Simulation summary

| formula | space group | system | method | spin density integrated over the atom's Voronoi cell [electrons] |
|---|---|---|---|---|
| rutile SnO$_2$ | No. 136 | Si on the Sn site, charge +1, spin 1/2, about C2v symmetry, nucleus: Sn with 6 O at 2.06 to 2.11 Å, 4.85 Å from the atom with the most spin | r²SCAN on HSE06 geometries | -0.001 |